First-principles data

NbCsI₅Cl (P1)
functional: mTASK
remark: doubtful
direction-averaged hole mass m_h (harmonic mean): 0.804 mₑ

CuAlTe₂ (copper aluminum ditelluride) (Pmn2₁)
functional: HSE06
calculated electronic band gap: 0.97 eV
experiment: CuAlTe2 (I-42d): band gap = 2.06 eV

SnSeTe (P2₁/m)
functional: r2SCAN+D3(BJ)
average of the 6 shortest interatomic distances from the Sn site: 2.948 Å

YSeS (Cm)
functional: SCAN+rVV10
calculated minimum direct energy gap: 2.182 eV

Mn4CoIr7Al4 (P-43m)
functional: PBEsol
enthalpy of formation: -0.52 eV/atom

SrCsH₃ (Pm3̄m), ε_[001] = +1%, uniaxial
functional: HSE06@PBE
calculated electronic band gap: 3.79 eV

Cu₂Sr₂O₅ (Pbam)
functional: r2SCAN
maximum distance from Cu to its first-shell neighbors: 2.084 Å

TaSn₂LaO₆ (Fm3̄m)
functional: r2SCAN
crystallographic density D_x: 6.815 g/cm^3
average nearest-neighbor distance: 2.226 Å
a-axis lattice constant: 8.603 Å
average of the 6 shortest interatomic distances from the La site: 2.324 Å

LiScO₂ (P6₃/mmc)
functional: HSE06
average electron effective mass: 0.58 mₑ

GaZn₄Pt₂Si (P6̄m2)
functional: PET-OMAD-S (machine-learned potential)
remark: without LO-TO splitting
maximum zone-center phonon frequency (no LO-TO splitting): 314 cm⁻¹

Hg₃BeSe₂Te₂ (Pmm2)
functional: PET-MAD-S 1.6 (machine-learned potential)
G_VRH: 18.04 GPa
Hill Young's modulus E_H: 48.01 GPa
ν_VRH: 0.331
v_L (polycrystal): 3.118 km/s
transverse elastic wave velocity in the polycrystal: 1.568 km/s
θ_D^el: 170.4 K

Al₂CoPd₂MnTi₂ (P4̄m2)
functional: PET-OMat-S (machine-learned potential)
c44: 84.39 GPa
ν_VRH: 0.326
v_L (polycrystal): 5.805 km/s
transverse elastic wave velocity in the polycrystal: 2.950 km/s
θ_D^el: 409.9 K

Sn₅C₄O (Immm), +1.5% equibiaxial strain in (001)
functional: MACE-MPA-0 (machine-learned potential)
strain energy per atom: 5.718 meV/atom
half-trace of the in-plane stress tensor (compression negative): 4.341 GPa

Ni7Si (P-6m2)
functional: LDA
net spin moment: 0.22 μB per atom

PtAg5 (P-62m)
functional: r2SCAN
average DOS within approximately ±0.2 eV of the Fermi level: 0.292 states/eV per atom

Sn6Ge5Si5 (P3m1), +2% biaxial strain in the (0001) plane, other dimensions held
functional: HSE06
calculated electronic band gap: 0.00 eV

Co₆Hf₂B (Fm3̄m)
functional: TPSS
average DOS within approximately ±0.2 eV of the Fermi level: 0.440 states/eV per atom
spin polarization near the Fermi level: -53.67 %
maximum local spin moment: 0.567 μ_B

TlCu₂BSe₄ (Ama2)
functional: r2SCAN
crystallographic density D_x: 6.459 g/cm^3
average nearest-neighbor distance: 2.241 Å
a-axis lattice constant: 7.779 Å
b-axis length: 7.909 Å
unit-cell edge length c: 11.00 Å
average of the 4 shortest interatomic distances from the Tl site: 2.667 Å

Pb₅Co₂ (R3̄m)
functional: r2SCAN
average DOS within approximately ±0.2 eV of the Fermi level: 0.607 states/eV per atom
G_VRH: 23.23 GPa
Hill Young's modulus E_H: 62.59 GPa
c11: 95.62 GPa
c12: 52.66 GPa
c13: 52.65 GPa

W2Nb2C3 (C2/m)
functional: PBEsol
enthalpy of formation: -0.37 eV/atom

CoRuSi (P4/nmm), -1.5% equibiaxial strain in (001)
functional: PBEsol
cell volume per atom: 11.7 Å3/atom

Ni₄CoPd (Pmmm)
functional: PBEsol+SOC
average DOS within approximately ±0.2 eV of the Fermi level: 1.325 states/eV per atom
maximum local spin moment: 1.775 μ_B
maximum on-site orbital magnetic moment (absolute value): 0.069 μ_B

Ga₃Sr₃Si₂SbO₁₄ (P321)
functional: PBEsol
calculated electronic band gap: 3.58 eV

Al₄Cu₃Ni (Cmmm)
functional: MACE-MPA-0 (machine-learned potential)
remark: doubtful: it relaxed to a cell whose proportions differ from the given one's by over 8%
G_VRH: 34.54 GPa
Hill Young's modulus E_H: 95.04 GPa
ν_VRH: 0.376
v_L (polycrystal): 5.489 km/s
transverse elastic wave velocity in the polycrystal: 2.448 km/s
θ_D^el: 350.9 K

CdZrO₃ (cadmium zirconate) (Pnma), at 5 gigapascals
functional: PET-OMAD-S (machine-learned potential)
cell volume per atom: 12.2 Å3/atom

BiNi₂SbAs₂ (P2₁)
functional: optPBE-vdW
average DOS within approximately ±0.4 eV of the Fermi level: 0.484 states/eV per atom

Pt₂VS₆ (R3̄), ↑↓↑↓ spin stacking of (101̄0) planes
functional: HISS
remark: doubtful: it includes the strain energy of another functional's geometry
energy difference E − E_FM (reference initialized as FM): -136.8 meV per V atom

V₂ZnO₂F₈ (C2/m), at 1 gigapascals
functional: rev-vdW-DF2
cell volume per atom: 13.7 Å3/atom

C₂H₆I₅SeTa (Cmc2₁)
functional: r2SCAN+D3(BJ)
enthalpy of formation: -0.44 eV/atom

Hg2Cd3S3Se2 (R3m)
functional: HSE06
cell volume per atom: 27.1 Å3/atom

ordered CaZn₂Al₀.₅Ga₁.₅ (C222), same cell size and shape as Ca₂Zn₄AlSn₃
functional: optB86b-vdW
average DOS within approximately ±0.2 eV of the Fermi level: 0.408 states/eV per atom

Cu₂ScSi₂ (I4/mmm), at 16 gigapascals
functional: PBEsol+SOC
calculated electronic band gap: 0.00 eV